Calculated properties

Crystal  Symmetry  Case  Functional  Remark  Result
trigonal In$_{5}$GaP$_{3}$Sb$_{3}$  P3m1  Bi at the Sb position (site 1 of 3), 1 in 9  DFT-HSE06  -  calculated widest band gap in the vicinity of the Fermi level 0.209 eV; calculated E$_{LUMO}$ − E$_{HOMO}$ 0.209 eV
TaIr  Pmma  -  vdW-DF-cx  -  density of states within about 0.4 eV of the Fermi energy 0.763 states/eV per atom
Hf2S3  C2/m  (010) surface, 21.2 Å film  DFT-r2SCAN  -  density of states within about 0.2 eV of the Fermi energy 0.327 states/eV per atom
PtAg3  Pm-3m  Bi substituting for Ag, 1 in 24  vdW-DF3-opt1  doubtful: it includes the strain energy of another functional's geometry  energy of substitution -0.2 eV
orthorhombic Nb$_{6}$SnGeC$_{2}$  Amm2  -  DFT-r2SCAN  -  ΔE$_{f}$ -0.5 eV atom⁻¹
orthorhombic Mn$_{3}$Pt$_{2}$Ni$_{5}$(110)  Pmmm  4.2 Å film  DFT-HSE06  -  calculated VBM–CBM gap 0.0 eV
triclinic AgAuS$_{2}$  P$\bar{1}$  Cd at the Ag position, 1 in 9  DFT-HSE06  doubtful: it includes the strain energy of another functional's geometry  energy of substitution -0.2 eV
tetragonal BaCuN  P4$_{2}$/mmc  neutral missing Cu atom, 24-atom cell  N12  -  calculated E$_{LUMO}$ − E$_{HOMO}$ 0.000 eV
hexagonal WTe$_{2}$  P$\bar{6}$m2  two-dimensional crystal, 3 layers  TASK  -  IP 4.6 eV
monoclinic PtGeS$_{2}$Se  C2/m  neutral missing S atom (2-fold site), 30-atom cell  HSE03  -  calculated E$_{LUMO}$ − E$_{HOMO}$ 0.721 eV
monoclinic NiAu$_{2}$Sn$_{4}$(001)  C2/m  11.5 Å film  DFT-r2SCAN  -  density of states within about 0.2 eV of the Fermi energy 0.397 states/eV per atom
2H-NbSe$_{2}$  P6$_{3}$/mmc  I at the Se position, 1 in 16  revTPSS  doubtful: the cells may differ in a second way, such as a distortion that only some of them made, so their differences needn't come from the stated change  density of states within about 0.4 eV of the Fermi energy 0.600 states/eV per atom
orthorhombic Cu$_{2}$InAlO$_{4}$  Pmma  neutral In interstitial, 32-atom cell, from the pure elements  mBEEF  doubtful: it includes the strain energy of another functional's geometry  defect formation energy 3.9 eV
rhombohedral V$_{2}$Pd$_{2}$C(10$\bar{1}$1)  R$\bar{3}$m  4.9 Å film  DFT-r2SCAN  -  ⟨d$_{NN}$⟩ 2.212 Å; geometric slab thickness excluding atomic radii 3.634 Å; shortest nearest-neighbor distance 1.940 Å
tetragonal LaPtGe$_{3}$  I4mm  -  r2SCAN+SOC  -  ΔE$_{f}$ -0.8 eV atom⁻¹
rhombohedral Ta$_{7}$Cr$_{6}$(10$\bar{1}$1)  R$\bar{3}$m  12.6 Å film  DFT-PBEsol  -  work function 4.2 eV
BaPt2As2  I4/mmm  -  DFT-PBEsol  -  density of states within about 0.4 eV of the Fermi energy 0.475 states/eV per atom
tetragonal CuIn$_{2}$AsTe$_{2}$  I$\bar{4}$m2  neutral Te-on-As antisite defect, 30-atom cell  DFT-HSE06  -  calculated widest band gap in the vicinity of the Fermi level 0.563 eV; calculated E$_{LUMO}$ − E$_{HOMO}$ 0.000 eV
wurtzite MgTe  P63mc  In substituting for Mg, 1 in 18  DFT-r2SCAN  -  unit-cell edge length a 4.592 Å; cell parameter along the c axis 7.481 Å; ⟨d$_{NN}$⟩ (dopant site, 4-fold coordination) 2.986 Å; relative change in volume per atom 1.246 %
tetragonal H$_{4}$NI  P4/nmm  neutral missing H atom, 48-atom cell  DFT (LDA)  -  net magnetic moment of the simulation cell (spin only) 1 μB; maximum spin magnetic moment on a single atom 0.465 μB
trigonal InAl$_{3}$As$_{3}$Sb  P3m1  -  DFT-PBEsol  -  elastic stiffness c13 32.47 GPa; elastic stiffness c33 127.3 GPa; elastic stiffness c44 25.34 GPa; Voigt-Reuss-Hill Poisson ratio ν$_{VRH}$ 0.283; H$_{V}$ (empirical estimate) 4.750 GPa; longitudinal wave velocity of the polycrystalline aggregate 4.866 km s⁻¹
monoclinic Cs$_{2}$AsTe$_{3}$  P2$_{1}$/c  neutral Cs interstitial, 24-atom cell, from the pure elements  vdW-DF3-opt1  doubtful: it includes the strain energy of another functional's geometry  defect formation energy -0.8 eV
monoclinic NaGaTe2  C2/m  -  DFT-PBEsol  -  calculated VBM–CBM gap 0.0 eV
orthorhombic InVO$_{4}$  -  -  DFT-HSE06  doubtful: it includes the strain energy of another functional's geometry  ΔE$_{f}$ -2.2 eV atom⁻¹
trigonal VSn$_{3}$S$_{4}$Te$_{4}$  P3m1  Sb at the S position (site 4 of 4), 1 in 12  rVV10  doubtful: the cells may differ in a second way, such as a distortion that only some of them made, so their differences needn't come from the stated change  density of states within about 0.4 eV of the Fermi energy 0.638 states/eV per atom; electron spin polarization in an energy window around E$_{F}$ 20.48 %; net magnetic moment of the simulation cell (spin only) 3.696 μB; maximum spin magnetic moment on a single atom 1.389 μB
rhombohedral GeAs$_{2}$Te$_{4}$  R$\bar{3}$m  Cu at the Ge position, 1 in 4  DFT (LDA)  -  calculated widest band gap in the vicinity of the Fermi level 0.311 eV; calculated E$_{LUMO}$ − E$_{HOMO}$ 0.000 eV
monoclinic Ir$_{2}$CoGe$_{4}$(110)  C2/m  9.8 Å film  r2SCAN+rVV10  -  density of states within about 0.2 eV of the Fermi energy 0.577 states/eV per atom
Cs4RhO4  I4/m  -  MACE-MPA-0 (machine-learned potential)  not the ground state  softest optical mode frequency at q = 0 (negative if unstable) -29.36 1/cm
trigonal HfZr$_{2}$Co$_{3}$  P$\bar{3}$m1  -  DFT-r2SCAN  doubtful: two programs disagree under PBEsol  density of states within about 0.4 eV of the Fermi energy 0.527 states/eV per atom; maximum spin magnetic moment on a single atom 1.468 μB
orthorhombic Ag$_{5}$CuSn$_{2}$  Fmm2  neutral missing Cu atom, 32-atom cell, from the pure elements  DFT-PBEsol  -  defect formation energy 0.2 eV
hexagonal Sc$_{8}$Se  P$\bar{6}$2m  -  DFT-PBEsol  -  V/N 22 Å^3/atom
tetragonal Zr$_{2}$Ni$_{2}$Ag  P4/mbm  Co at the Ni position, 1 in 12  DFT-PBEsol  -  energy of substitution 0.3 eV